Crystal & Space group & Method & Modulus of elasticity in shear [GPa] & Young's modulus [GPa] \\
\hline
hexagonal Sc$_3$Pa & P-6m2, #187 & DFT (PBEsol) & 39 & 98 \\